First-principles data

[HSE06 ΔSCF on r2SCAN+rVV10 geometries] α-cristobalite SiO2(101) surface with 4.9 single silanol groups per nm², N atom (in C6H18N3V; bonded to 2 C and V; one of 3 alike) of the adsorbed product of the step O-H* + V(NMe2)4 → O-V(NMe2)3* + HNMe2, coverage 0.61 per nm² (remark: not checked against measurements; the product may have lower forms): ΔBE(N 1s) vs. gas-phase NH3 (reference N bonded to 3 H) = -1.94 eV